{"compound": "amorphous InGaZnO4 (cooled at 270 K/ps)", "system": "Ga atom (neighbours O at 1.77, 1.80, 1.87 and 1.88 Å; nearest metal In at 2.94 Å; 2.42 Å from the defect) at interstitial H (charge +1; as a hydroxyl; nearest metals Ga at 2.4 Å, Ga at 2.6 Å, In at 2.7 Å, In at 2.8 Å and Ga at 2.9 Å)", "method": "HSE06 on r²SCAN geometries", "remark": "such values missed their lab check; a learned potential made the glass; the sign means little, as η is near 1", "quadrupole interaction constant C_Q of the ⁷¹Ga nucleus [MHz]": -20.7, "η (EFG)": 0.86}
{"compound": "alpha-quartz silica", "space_group": "No. 154", "system": "N-for-O substitution paired with a B-for-Si substitution, charge -1, spin 1/2, about C1 symmetry, nucleus: O with 1 B at 1.47 Å and 1 Si at 1.58 Å, 2.42 Å from the atom with the most spin", "method": "PBEsol on HSE06 geometries", "a_iso(¹⁷O) [MHz]": -20.3, "axial component of the ¹⁷O hyperfine tensor, (A∥ − A_iso)/2 [MHz]": -8.74, "¹⁷O quadrupolar coupling constant CQ [MHz]": -5.69, "site spin magnetisation (Voronoi-cell integration) [electrons]": 0.053}